DFT results

## Y4P2Se2S (P-42m)
DFT-PBE results
mass per unit volume: 3.593 g/cm³
average nearest-neighbor distance: 2.727 Å
unit-cell parameter a: 6.553 Å
cell length c: 6.540 Å
average bond length from Se to its 4 closest atoms: 2.810 Å
average bond length from S to its 4 closest atoms: 2.708 Å